According to DFT (r2SCAN), Fe₂Co₃Al (#164) has a formation enthalpy of -0.3 eV per atom. At the r²SCAN+rVV10 level, Cs₃InSb₂ (#72) shows a formation enthalpy of -0.6 eV per atom. At the r²SCAN+rVV10 level, NaHoGe₂Te₄ (#11) shows a formation enthalpy of -0.8 eV per atom. At the DFT (r2SCAN) level, LuScMg4Rh4 (Amm2) shows a formation enthalpy of -0.6 eV per atom. According to HSEsol, ordered In₁₆SbTe₇.₅S₁₅.₅ (#8) has a formation enthalpy of -0.5 eV per atom. According to DFT (r2SCAN), RbBaZrNbO₆ (#166) has a formation enthalpy of -3.2 eV per atom. At the r²SCAN+U+rVV10 level, CuGeO₃ (#189) shows a formation enthalpy of -1.4 eV per atom. According to DFT (r2SCAN), K₃Sr₂NbO₆ (#70) has a formation enthalpy of -2.6 eV per atom. According to DFT (r2SCAN), Ta₆Al₇ (#166) has a formation enthalpy of -0.3 eV per atom. According to DFT (r2SCAN), TlNdSe₂ (#166) has a formation enthalpy of -1.6 eV per atom. According to r²SCAN+U, Lu₆FeV₅O₂₄ (#119) has a formation enthalpy of -3.0 eV per atom. According to hybrid DFT (HSE06), Sr₆Si₂O₉Te (#225) has a formation enthalpy of -2.8 eV per atom. At the DFT (r2SCAN) level, LiAg3Ti2O6 (C2/m) shows a formation enthalpy of -2.1 eV per atom. According to r²SCAN+rVV10, BaSc₄Ru₂Pb (#63) has a formation enthalpy of -0.6 eV per atom. At the DFT (r2SCAN) level, GdAlO₃ (#206) shows a formation enthalpy of -3.5 eV per atom. As measured, GdAlO3 (perovskite, Pnma) has a formation enthalpy of -1785 kJ/mol, or -3.7001 eV/atom (298 K). According to r²SCAN+rVV10, NaCu₃Zn₂Sn₂Se₈ (#81) has a formation enthalpy of -0.5 eV per atom. At the r²SCAN+rVV10 level, BaPbTe₂ (#92) shows a formation enthalpy of -1.3 eV per atom. At the DFT (r2SCAN) level, La6Zn2O6Te2Se3 (Imm2) shows a formation enthalpy of -2.8 eV per atom. At the DFT (r2SCAN) level, LiCuGa₂O₄ (#7) shows a formation enthalpy of -1.8 eV per atom. At the r²SCAN+rVV10 level, YThAsTe₂ (#11) shows a formation enthalpy of -1.5 eV per atom. According to r²SCAN+rVV10, CsLa2ThSb2Te2 (R-3m) has a formation enthalpy of -1.5 eV per atom. According to DFT (r2SCAN), Ni₃Ge₂Si (#59) has a formation enthalpy of -0.2 eV per atom. According to DFT (r2SCAN), Ru₇IrO₁₆ (#71) has a formation enthalpy of -1.2 eV per atom. At the hybrid DFT (HSE06) level, La₃BiO₆ (#206) shows a formation enthalpy of -2.9 eV per atom.